Calculated properties

When Li3CrO4 (lithium chromate(V)) in Pmn2_1 is calculated with r²SCAN, the largest spin moment on one atom is 1.007 μB.
We ran PET-MAD-S 1.6 (machine-learned potential) on Na2LiSc3N3Cl3 in Cm and found that its volume is 15.5 Å³/atom.
When a SnGeO4(100) slab in Cmmm (6.5 Å thick film) is calculated with HSE06@PBE, the calculated smallest direct gap is 2.690 eV.
When SnHgS2 in R3m is calculated with HSEsol, the calculated smallest direct gap is 1.657 eV.
When a B1 magnesium telluride(110) slab (8.4 Å thick film) is calculated with r²SCAN, the surface energy is 0.48 J/m2.
When Ni2InBi in Pmn2_1 is calculated with r²SCAN, the calculated band gap is 0.00 eV.
When the (100) face of ThOSe (thorium oxyselenide) in P4/nmm (4.0 Å thick film) is calculated with r2SCAN+rVV10, the electron affinity is 3.13 eV.
We ran GGA-PBEsol on a (111) film of CaF2 (about 9 Å thick, with Cl for the outermost F) and found that its ionization energy is 8.54 eV.
When LiPSe2 in Cc (with +2.4% equibiaxial strain parallel to (100) in the ordered crystal's frame) is calculated with PBEsol+D3(BJ), the calculated widest gap near the Fermi level is 1.091 eV and the calculated gap between filled and empty levels is 1.091 eV.
When the neutral Pt self-interstitial (Pt_i) in Pt5S2Se8 in P-3m1 (calculated in a cell of 45 atoms) is calculated with optB88-vdW, the density of states within about 0.4 eV of the Fermi level is 0.296 states/eV per atom.
We ran r²SCAN on the (11-20) surface of CuPt-ordered Ga2PAs in R3m (7.8 Å film) and found that its electron affinity is 4.04 eV.
We ran rVV10 on a Cr dopant on a W site (Cr_W) (site 1 of 3) in W2Se3Te in Cm (1 out of 8) (remark: doubtful) and found that its lattice constant a is 6.794 Å, its lattice constant b is 27.13 Å, its lattice constant c is 3.404 Å, its mean distance from the doped site to its 6 nearest neighbours is 2.516 Å and its change in volume per atom is -0.693 %.
We ran MACE-MPA-0+D3(BJ) (machine-learned potential) on a Br dopant on a S site (Br_S) in WMoS2Se2 in P-6m2 (1 out of 8) and found that its substitution energy is 0.90 eV.
We ran LDA on InPbTe2 in P4/mmm (remark: doubtful: it includes the strain energy of another functional's geometry) and found that its energy of formation is -0.33 eV/atom.
We ran GGA-PBE on Li3PS2Se2 in P-42_1m and found that its lattice constant a is 6.170 Å, its lattice constant c is 9.100 Å, its density is 2.625 g/cm³, its mean distance to the nearest neighbour is 2.292 Å and its shortest distance between two atoms is 2.080 Å.
When the (11-20) surface of Hg2SSe in P3m1 (6.4 Å film) is calculated with GGA-PBEsol, the ionization energy is 5.69 eV.